Simulation summary

Crystal & Space group & System & Functional & Remark & Result \\
\hline
tetragonal Cu3 Nb1 & I4/mmm & - & GGA-PBEsol & - & bulk modulus K 184 GPa \\
CsScSe2 & R-3m & - & SevenNet-l3i5 (machine-learned potential) & without LO-TO splitting & highest optical phonon frequency at Γ 240 cm^-1 \\
LaGa2Cu3O6 & C2/m & - & r2SCANh & doubtful: it includes the strain energy of another functional's geometry & ΔE_mix vs. R-3m LaCuO2 and R-3m GaCuO2 100.6 meV atom⁻¹ \\
tetragonal Cd1 S4 W1 & I41/a & - & HSE & doubtful & theoretical density 3.996 g/cm3; c 23.44 Å \\
orthorhombic Au1 Br2 Cl2 K2 & Cmmm & - & optB86b-vdW & - & density of electronic states g(E) within roughly 0.2 eV on either side of the Fermi level 0.435 states/eV per atom \\
trigonal C2 Hf1 Sc3 Sn2 & P3m1 & - & SevenNet-l3i5 (machine-learned potential) & - & heat of formation -0.7 eV atom⁻¹ \\
SbOBr & P4/nmm & - & HSEsol & - & calculated E_gap 2.3 eV \\
YRuIr & Imma & - & r²SCAN & - & d_max from Ir to its first coordination shell 2.702 Å \\
Ba2HfPdO6 & Fm-3m & - & r²SCAN & doubtful & electron effective mass 0.42 m_e \\
rhombohedral Br6 Cs2 In1 Sc1 & R-3 & - & HSEsol+SOC & - & calculated E_gap 3.3 eV \\
rhombohedral As1 La1 Sc1 Te1 & R3m & - & LDA (VWN) & - & density of electronic states g(E) within roughly 0.2 eV on either side of the Fermi level 0.699 states/eV per atom; average Fermi velocity 2.805 10⁵ m/s \\
Nb3V2Cr & Cmmm & +3.6% biaxial strain in the (001) plane & HSE & - & min. optical phonon freq. at Γ (imag. as negative) 103.5 cm^-1 \\
orthorhombic Os1 V4 W1 & Cmmm & - & BEEF-vdW & - & density of electronic states g(E) within roughly 0.2 eV on either side of the Fermi level 0.510 states/eV per atom \\
orthorhombic Ge4 Pb1 Sn1 & Imm2 & +4.5% shear deformation between [010] and [100] & HSE & - & calculated E_gap 0.0 eV \\
monoclinic Hg4 Mg2 S5 Se1 & Cm & - & PET-OMat-S (machine-learned potential) & - & Hill shear modulus 16.88 GPa; Young's modulus E in the Hill approximation 45.49 GPa; highest phonon frequency at q = 0 for the cell used in the calculation 325.2 cm^-1; ΔE_mix vs. Imm2 MgHg2S3 and Imm2 MgHg2Se3 7.479 meV atom⁻¹; Hill-averaged Poisson ratio 0.347; isotropic aggregate VP 3.538 km/s \\
ReFeB2 & Amm2 & on the lattice of MnFeB2 & SevenNet-l3i5 (machine-learned potential) & - & min. optical phonon freq. at Γ (imag. as negative) 133.0 cm^-1 \\
cubic Cu1 Mg2 Sc1 & F-43m & - & GGA-PBEsol & - & heat of formation -0.1 eV atom⁻¹ \\
TaPd2Ni & P4/mmm & -2.4% biaxial strain in the (001) plane & HSE & - & density of electronic states g(E) within roughly 0.2 eV on either side of the Fermi level 0.542 states/eV per atom; spin polarisation near the Fermi level 77.96 %; largest local magnetic moment (spin contribution) 0.431 Bohr magnetons; E_strain 18.23 meV atom⁻¹; direction-averaged in-plane stress σip (positive for tension) -9.051 GPa \\
NaAg3HfS4 & P-43m & +3.38% shear strain between [001] and [110] & GGA-PBEsol & - & min. optical phonon freq. at Γ (imag. as negative) 42.14 cm^-1; mean high-frequency relative permittivity 5.269; n_avg (long-wavelength limit, mean over directions) 2.296 \\
monoclinic Ga2 Li2 Se3 Te1 & C2 & -1% biaxial strain parallel to (010) & r²SCAN & - & min. optical phonon freq. at Γ (imag. as negative) 67.57 cm^-1; mean high-frequency relative permittivity 5.724; n_avg (long-wavelength limit, mean over directions) 2.393 \\
Rb2HfIBr5 & I4mm & - & r²SCAN & - & mean high-frequency relative permittivity 3.249; n_avg (long-wavelength limit, mean over directions) 1.802; birefringence Δn (ne − no) 0.034 \\
AlCo2Ni & P4/mmm & - & HISS & doubtful: it relaxed to a cell whose proportions differ from the given one's by over 8% & calculated E_gap 0.0 eV \\
orthorhombic Mo1 Ta1 Ti1 W1 & Cmm2 & - & r²SCAN & - & cell length a 3.214 Å; b-axis lattice constant 4.584 Å; c 8.872 Å; theoretical density 12.92 g/cm3; mean distance to the closest neighbouring atom 2.717 Å \\
trigonal Hf1 O1 Ti1 & P3m1 & - & HSE & - & heat of formation -1.8 eV atom⁻¹ \\